| Formula | System | Functional | Remark | log₁₀(k_−1/s⁻¹), reverse step, per site with θ = 1 for each reacting adsorbate, T = 300 °C |
|---|---|---|---|---|
| cleavage of adsorbed Si2H6 into 2 surface-bound SiH3 fragments on the (111) surface of iridium already carrying 3.1 acetylacetonate groups per square nanometer | 1.61 nm² cell, acac: acetylacetonate | harmonic transition-state theory on optB88-vdW//rev-vdW-DF2 | the same calculation in rev-vdW-DF2 missed its lab check on clean surfaces' barriers; a bond is so stretched that an adsorbate may be little more than its pieces; the layer rearranges into a higher form than its reference, and a lower one may exist; the layer has a lower arrangement that the search missed; the search may have missed a lower arrangement of the layer; the path may rise further; only an estimate, as no saddle converged | -12.2 |
| the reaction SiH2F2* → SiHF2* + H* on Rh(100) | - | harmonic transition-state theory on r²SCAN+rVV10//rev-vdW-DF2 | the same calculation in rev-vdW-DF2 missed its lab check on barriers; it probably has a faster way to split; no saddle was found on the path; a reactant or product has no intact minimum | -1.5 |